{"formula": "a-HfO2 with a surface OH coverage of 6.7 per nm²", "case": "reaction O-H* + HfCp(NMe2)3 → O-Hf(C5H5)(NMe2)2* + HNMe2 (HfCp(NMe2)3 = (cyclopentadienyl)tris(dimethylamido)hafnium) at a full inhibitor layer of (dimethylamino)trimethylsilane (bound by SiMe3(NMe2) + H* → SiC3H9* + C2H7N; 2.5 per nm²), simulation cell cross-section 1.19 nm²", "xc": "r2SCAN+rVV10", "remark": "a surface atom is drawn up, over an unknown barrier; an unconfirmed saddle; one patch of a glass that a learned potential made", "reacting H-N distance at the transition state [Å]": 1.46, "reacting Hf-O distance at the transition state [Å]": 2.29, "reacting O-H distance at the transition state [Å]": 1.10, "reacting Hf-N distance at the transition state [Å]": 2.25}
{"formula": "methyl-terminated amorphous SiO2 with residual OH (2.8 Si-CH3 and 1.4 OH per nm²), a model of SiOCH", "case": "reaction O-H* + Ta(NMe2)5 → O-Ta(NMe2)4* + HNMe2 (Ta(NMe2)5 = pentakis(dimethylamido)tantalum) at a full inhibitor layer of (dimethylamino)trimethylsilane (bound by SiMe3(NMe2) + H* → SiC3H9* + C2H7N; 0.7 per nm²), simulation cell cross-section 1.45 nm²", "xc": "r2SCAN+rVV10", "remark": "one patch of a glass that a learned potential made; the slab may have a lower form", "reacting H-N distance at the transition state [Å]": 1.37, "reacting Ta-O distance at the transition state [Å]": 3.19, "reacting O-H distance at the transition state [Å]": 1.15, "reacting Ta-N distance at the transition state [Å]": 2.20}
{"formula": "hydroxylated m-ZrO2(-111) with 4.5 × 10¹⁴ bridging OH/cm²", "case": "reaction O-H* + Hf(NMe2)4 → O-Hf(NMe2)3* + HNMe2 (Hf(NMe2)4 = tetrakis(dimethylamido)hafnium) at a full inhibitor layer of butanethiol (bound by BuSH + OH* → C4H9S* + H2O; 3.0 per nm²), less one molecule per cell,, simulation cell cross-section 1.33 nm²", "xc": "r2SCAN+rVV10", "remark": "an unconfirmed saddle", "reacting H-N distance at the transition state [Å]": 1.56, "reacting Hf-O distance at the transition state [Å]": 2.40, "reacting O-H distance at the transition state [Å]": 1.07, "reacting Hf-N distance at the transition state [Å]": 2.21}
{"formula": "amorphous Si3N4 with 4.3 NH2 and 4.3 NH per nm²", "case": "reaction N-H* + HfCp(NMe2)3 → N-Hf(C5H5)(NMe2)2* + HNMe2 (HfCp(NMe2)3 = (cyclopentadienyl)tris(dimethylamido)hafnium) at a full inhibitor layer of hexafluoroacetylacetone (enol) (bound by Hhfac + NH2* → C5HO2F6* + NH3; 1.7 per nm²), less one molecule per cell,, 1.16 nm² cell", "xc": "r2SCAN+rVV10", "remark": "one patch of a glass that a learned potential made; the slab has a lower form", "d_short(H-N) of the reacting pairs at the TS [Å]": 1.30, "larger reactive H-N separation at the transition state [Å]": 1.32, "d_short(Hf-N) of the reacting pairs at the TS [Å]": 2.23, "larger reactive Hf-N separation at the transition state [Å]": 2.59}